Simulation summary

Within ωB97M-V/SMD//B3LYP-D4, the first transition state in the aqueous cleavage of the Si-O bond of Si(OPO(OH)2)(OSiH3)2-OSiH3 (a cluster model of SiO2) by acid hydrolysis with H3O⁺ (3 further explicit waters, etchant at 1 mol/L, associative path; at this point: Si-O forms) is found to have a Wiberg bond order between the central Si and the leaving O of 0.75, a partial charge on the central Si from IAO population analysis of 1.90 e, an IAO charge q(O) of the leaving atom of -1.00 e and a WBI(Si–O, forming) of 0.25.
Within r2SCAN+rVV10, the removal of one surface atom as LaF3(g) on rearranged form of hydroxylated hexagonal La2O3(0001), with OH, after adsorbing 3.3 HF per nm² (1.20 nm² cell) (remark: not checked against measurements; a rebuilt layer, which a real surface needn't reach; an upper bound) is found to have a removal energy of the most easily removed site found, with surface species providing any ligands of 6.55 eV.
Within rev-vdW-DF2, CH3CH(CH3)NH2* on Al-terminated θ-CuAl2(001) (remark: this method missed its lab check on binding energies) is found to have a free energy of adsorption with harmonic vibrational contributions at 200 °C and 10 Pa of 0.12 eV, a free energy of adsorption with harmonic vibrational contributions at 300 °C and 10 Pa of 0.38 eV and a free energy of adsorption with harmonic vibrational contributions at 400 °C and 10 Pa of 0.63 eV.
wurtzite GaN with B on 4.17% of the cation sites ((0001) film at -2% biaxial strain, one quasi-random Ga46B2N48 cell, lowest unconstrained path found for polarization reversal in 48 formula units) was studied in HSE06 on r2SCAN+rVV10 geometries, where its calculated VBM–CBM gap (at the transition state) equals 3.49 eV.
Within r2SCAN + T-matrix and Boltzmann transport, F_C in 4H-SiC (4H stacking, hexagonal C position, Q = -1, F relaxed off-centre, free-carrier scattering not included, N_def = 1·10²⁰ cm⁻³, orientation-averaged) (remark: this method missed its lab check on dopants that give free carriers; the defect's scattering is probably a little low) is found to have a drop in κ_lat at room temperature of 61 % and an excess thermal resistivity at room temperature of 3.7 m K/kW.
Ti3B4 (Immm) (r2SCAN-optimized geometry with lattice parameters a < b < c) was studied in HSE06 + Boltzmann transport with a constant mean free path (remark: not checked against measurements), where its three-axis-averaged transverse orbital Δρ/ρ(0) at Bℓ = 100 T nm (ℓ the mean free path) equals 1.4 %, its three-axis-averaged transverse orbital Δρ/ρ(0) at Bℓ = 1000 T nm (ℓ the mean free path) equals 35 %, its orbital magnetoresistance with field parallel to current (average of three axes, B times mean free path = 100 T nm) equals 0.49 % and its orbital magnetoresistance with field parallel to current (average of three axes, B times mean free path = 1000 T nm) equals 12 %.
A surface W atom (bonded to H and 10 W, and to 2 C of the adsorbate; 0.1 Å above the adsorbate-free surface's top heavy atom) beside reacted ZnEt2 (split into C2H5Zn (on W) and C2H5 (on W)) on W(110) (clean surface) (coverage = 0.88/nm2) was studied in RPBE ΔSCF on r2SCAN+rVV10 geometries (remark: its lab check passed, but had no case like this; other products may be lower), where its binding energy of the W 4f7/2 photoemission line (zero at the Fermi level, calibrated using one measured line) equals 31.36 eV and its binding energy offset of the tungsten 4f7/2 photoemission peak from the substrate's own peak equals -0.03 eV.
the gas-phase dissociative ionization e⁻ + GaMe(OH2) → GaMe + H2O⁺ + 2 e⁻ was studied in r2SCAN-D4//ωB97X-D3(BJ) (remark: not checked against measurements), where its 0 K thermochemical limit for the reaction equals 12.60 eV.
Within scalar-relativistic LDA, the isolated neutral Cr–Rb diatomic system (lowest-energy state found, classical scattering from the repulsive branch, as a function of c.m. collision energy) (remark: not checked against measurements) is found to have a σm at 100 eV of 3.96 Å², a σm at 300 eV of 2.43 Å², a σm at 1000 eV of 1.29 Å² and a σm at 3000 eV of 0.637 Å².
Within PBEsol + Boltzmann transport with electron-phonon scattering, CsCl-type RuAl (remark: the same calculation in r2SCAN missed its lab check on Hall coefficients for a constant mean free path) is found to have an ordinary Hall coefficient for ωcτ ≪ 1 at 295 K (RH < 0 for electrons) of 1.33 ×10⁻¹⁰ m³/C and a lattice-scattering-limited Hall mobility at 295 K of 21 cm² V⁻¹ s⁻¹.
The etch step (*N)2SiF2 + HF(g) + NH3(g) → (*N)SiF3 + *NH + NH3(g) (HF breaking the Si-N back bond, with NH3 as the proton's relay; once the site has reacted with 1 HF) on a-Si3N4 (4.3 F nm⁻², 4.3 NH nm⁻²) (attack on the 1.72 Å bond of the Si with pre-reaction bonds to F (1.58, 1.58 Å) and N (1.72, 1.74 Å), in a cell of 1.16 nm²) was studied in r2SCAN+rVV10 (remark: this method missed its lab check on barriers; a higher saddle may lie on the way; its edge-sharing tetrahedra may be unusually reactive; one patch of a glass that a learned potential made; one site of one small amorphous model; the surface is metastable, as it has a lower form), where its transition-state energy minus the sum of the isolated reactant energies equals -0.56 eV and its Ea,rev (from adsorbed products) equals 0.97 eV.
Within r2SCAN-D4//ωB97X-D3(BJ), the gas-phase ion-pair formation e⁻ + GaMe(OiPr) → GaMe⁺ + OiPr⁻ + e⁻ (remark: not checked against measurements) is found to have a 0 K thermochemical limit for the reaction of 8.49 eV.
An O atom (neighbours Ga at 1.85 Å (which has 4 O), Ga at 1.86 Å (3 O), In at 2.13 Å (6 O); 2.84 Å from the defect) at an O vacancy (charge +1; the missing O was bonded to 1 Ga and 3 Zn; nearest metals Ga at 1.6 Å, Zn at 2.0 Å, Zn at 2.1 Å, Zn at 2.3 Å and Zn at 3.3 Å) in amorphous multicomponent oxide with In, Ga and Zn cations in a mole ratio of 1:1:2 was studied in r2SCAN (remark: a learned potential made the glass; this form is never the stable one in HSE06), where its l = 0 component of the spin population in the atom's PAW augmentation sphere equals 0.004 electrons and its p contribution to the atom's net spin in its projector augmented-wave (PAW) sphere equals 0.047 electrons.
the dissociation of ZrO(OH)2 into Zr(OH)2 and O in the gas phase was studied in ωB97M-V//ωB97X-D3(BJ) (remark: not checked against measurements; a ground state's spin is unsure), where its D_0 equals 7.51 eV.
Within harmonic transition-state theory on optB88-vdW//rev-vdW-DF2, the reaction Ru(C2H5)(CO)2* → Ru(C2H5)(CO)* + CO* on Ru(10-11) (remark: the same calculation in rev-vdW-DF2 missed its lab check on barriers) is found to have a log10 kf(200 °C) in s⁻¹ of 12.2, a log10 kf(300 °C) in s⁻¹ of 12.3, a log10 kf(400 °C) in s⁻¹ of 12.4 and a log10(k_rev/s⁻¹) at 300 °C, per site at unit coverages of 10.3.
The reaction Si-O + H2O → Si-OH + H-O of one molecule with one Si-O bond in Al2SiO5 glass (minimum from a search over such bonds) was studied in rev-vdW-DF2 on r2SCAN+rVV10 geometries (remark: the same calculation in r2SCAN+rVV10 missed its lab check on reaction energies; a learned potential made the glass; the search is unsure in glasses with a metal), where its E(product) − E(empty glass) − E(free molecule) equals -0.83 eV.
Within HISS, H interstitial in amorphous In-Zn-O (In:Zn = 5:1) (model 7 (174 atoms/cell), Fermi level at EC, reservoir ½H2) (remark: a learned potential made the glass; the activation energy is too high, to judge by measurements) is found to have an E_f + Em (lowest formation energy, long-range migration barrier), q = +1 of 0.05 eV.
gaseous Ti(OiPr)2 (name: diisopropoxotitanium) was studied in ωB97M-V//ωB97X-D3(BJ), where its Ti 4s contribution to the orbital occupied by the extra electron at the optimized anion geometry equals 60 %, its Ti 3d contribution to the orbital occupied by the extra electron at the optimized anion geometry equals 31 %, its excess-electron MO fraction outside the free atoms' occupied AO shells (optimized anion) equals 7 % and its excess-electron orbital RMS radius (optimised anion) equals 2.4 Å.
the formation of TeH(GeH3) and GeH2Br(OH) from HBr and Te(GeH3)(GeH2OH) in aqueous solution (solutes in molecular (undissociated) form, 1 M in pure water, implicit solvation only) was studied in r2SCAN-D4/SMD//B3LYP-D4 (remark: checked against only a few measurements), where its reaction free energy at 25 °C equals -26.8 kJ mol⁻¹.
Within r2SCAN-D4/SMD//B3LYP-D4, the aqueous cleavage of the Si-Br bond of Si(SiH3)3-Br (a cluster model of silicon after a halogen's etch) by HF2⁻ (3 further explicit waters, etchant at 1 mol/L, associative path) (remark: this method missed its lab check; rough, as its top isn't a saddle) is found to have a ΔG‡(25 °C, largest rise from reactants or any earlier minimum) of 53.4 kJ mol⁻¹ and a decadic logarithm of the Eyring–Polanyi rate per bond in s⁻¹ at 25 °C with etchant at 1 mol dm⁻³ of 3.4.
Within transition-state theory on ωB97M-V//r2SCAN+rVV10, the ligand transfer O* + SF4 → O-SF3* + F*, which hands F to a top Si atom (originally bonded to 4 O) on amorphous SiO2 with 1.4 free OH per nm² (cell area 1.45 nm²) (remark: not checked against measurements; one patch of a glass that a learned potential made; the site is in a strained three-membered ring; the surface is metastable, as it has a lower form) is found to have a log10 of the reaction rate per free site (s⁻¹) from the gas at 1 Torr and 150 °C of -1.0, a log10 of the reaction rate per free site (s⁻¹) from the gas at 1 Torr and 250 °C of -0.8, a log10 of the reaction rate per free site (s⁻¹) from the gas at 1 Torr and 350 °C of -0.6, a log10 of the rate constant (s⁻¹) from the adsorbed state at 150 °C of 5.0, a log10 of the rate constant (s⁻¹) from the adsorbed state at 250 °C of 6.2 and a log10 of the rate constant (s⁻¹) from the adsorbed state at 350 °C of 7.0.
Within ωB97X-D3(BJ), gaseous CoH2Cl⁺ (quartet, rearranged, cation of: chlorodihydridocobalt) is found to have a shortest Co–H distance of 1.900 Å and a R_Co–Cl of 2.043 Å.
Within ωB97X-D3(BJ), gaseous Ru(C6H6)(C4H6)⁺ (doublet, cation of: (benzene)(butadiene)ruthenium) is found to have a zero-point energy of 5.268 eV.
Within r2SCAN+rVV10, the etch step *ZrF5 + *O + HF(g) + HF(g) → *ZrF5-F + *O-H + HF(g) (HF splitting its H-F bond over ZrF5 and O, with a second HF as the proton's relay) on fluorinated monoclinic ZrO2(-111), with 18.0 F per nm² (in-plane cell area of 1.33 nm²) (remark: not checked against measurements; the surface is metastable, as it has a lower form) is found to have a ΔE_ads of the co-adsorbed reactant pair (negative if favorable) of -1.59 eV.
the GeCl⁺ + OH⁻ channel in the electron-impact ion-pair dissociation of gas-phase GeCl(OH) was studied in B2GP-PLYP-D3(BJ)//ωB97X-D3(BJ) (remark: not checked against measurements), where its 0 K thermochemical limit for the reaction equals 10.05 eV.
the gas-phase reaction Sr(iPr-amd)2 → Sr(iPr-amd) + iPr-amd (iPr-amd: N,N'-diisopropylacetamidinato) was studied in ωB97M-V//PBE0-D3(BJ) (remark: not checked against measurements), where its DH_298 (bond dissociation enthalpy) equals 409.8 kJ mol⁻¹, its Gibbs energy change on reaction at 298 K and 1 bar equals 348 kJ mol⁻¹, its Gibbs energy change on reaction at 500 K and 1 bar equals 303 kJ mol⁻¹ and its Gibbs energy change on reaction at 700 K and 1 bar equals 259 kJ mol⁻¹.
Within r2SCAN, the tetragonal P42/nmc phase of HfO2 with Ta substituting on 12.5% of the cation sublattice, charge-balanced by vacancies on 3.12% of the cation sites (fully relaxed, single Hf27Ta4O64 SQS) (remark: the same calculation in r2SCAN+rVV10 missed its lab check; the tetragonal cell is distorted, and is tetragonal only on average) is found to have a total energy relative to the ferroelectric orthorhombic phase (Pca21) of 44.9 meV per formula unit.
Within HSE06, Au_Si in Si (charge 0, spin 1/2, about C1 symmetry, nucleus: Si with 4 Si at 2.35 to 2.36 Å, 5.96 Å from the atom with the most spin) (remark: not the lowest state that a search found; the ground state is unsure; the isotropic part lacks core polarization) is found to have an isotropic hyperfine constant a(²⁹Si) of -16.4 MHz and an axial spin-dipolar term b of the ²⁹Si A-tensor (A∥ = a_iso + 2b) of -3.56 MHz.
Within r2SCAN, N_i in GaN (charge +1, Cs symmetry, atom: the defect's N, with 1 N and 2 Ga as neighbours) is found to have a highest local vibrational mode (LVM) frequency with only this atom allowed to move of 1092 cm-1, a single-atom vibrational frequency along the axis of intermediate stiffness with all other atoms frozen of 604 cm-1 and a single-atom vibrational frequency in the softest direction with all other atoms frozen of 272 cm-1.
L12 ZrPt3 (r2SCAN-relaxed structure) was studied in r2SCAN + SOC + Boltzmann transport with a constant mean free path (remark: not checked against measurements), where its three-axis-averaged transverse orbital Δρ/ρ(0) at Bℓ = 100 T nm (ℓ the mean free path) equals 1.3 %, its three-axis-averaged transverse orbital Δρ/ρ(0) at Bℓ = 1000 T nm (ℓ the mean free path) equals 71 %, its orbital magnetoresistance with field parallel to current (average of three axes, B times mean free path = 100 T nm) equals 0.063 % and its orbital magnetoresistance with field parallel to current (average of three axes, B times mean free path = 1000 T nm) equals 0.60 %.
Within ωB97M-V//ωB97X-D3(BJ), gaseous Nb(NtBu)(NEt2)2⁺ (rearranged, cation of: (tert-butylimido)bis(diethylamido)niobium) is found to have a ground state multiplicity M of 1.
the reaction CCHCHCC* → CHCHCC* + C* on Al/Co-terminated CoAl(110) was studied in RPBE//rev-vdW-DF2 (remark: not checked against measurements), where its reaction energy for separately adsorbed reactants and products equals 0.86 eV.